First-principles data

formula	symmetry	method	result
As4 La2 Rh3 Sc1	P-4m2	r²SCAN	field gradient Vzz (La) -0.47 ×10²¹ V/m²; field gradient's asymmetry (La) 0.60; quadrupole coupling size (La) 2.34 MHz; highest NQR line (La) 0.482 MHz; field gradient Vzz (Sc) 1.44 ×10²¹ V/m²; field gradient's asymmetry (Sc) 0.00
Co2N	P-31m	r²SCAN	electrons per atom (filled shells, Co 3d) 7.7; band centre from the Fermi level (filled shells, Co 3d) -2.32 eV; electrons per atom (filled shells, N 2p) 4.2; band centre from the Fermi level (filled shells, N 2p) -7.17 eV
Ga12 Mg1 Zn6	R-3	r²SCAN	formation energy 0.06 eV per atom
H8 K3 Mo1	I-42m	r²SCAN	theoretical least direct gap 2.05 eV
Ag3 La4 Pt1	P4/mmm	r²SCAN	absorption of a small sphere in water (400 to 700 nm) 25 μm²/μm³; absorption of a small sphere in water (700 to 1350 nm) 8.5 μm²/μm³
Y2Fe3Al14	P63/mmc	r²SCAN	magnetisation 0.032 T; spin polarisation at Fermi level -35 %
Cr1 F6 K2 Rb1	P21/c	r2SCAN+U	electron mass (along b) 11 m_e; electron mass (along a) 15 m_e
Ba2MnF6	P-3m1	r2SCAN+U	electron density of states mass 0.53 m_e; effective density of conduction states at 300 K 9.7e+18 per cm³; distance to the next conduction band of its spin 0.22 eV; hole mass 12 m_e; hole density of states mass 18 m_e; effective density of valence states at 300 K 2e+21 per cm³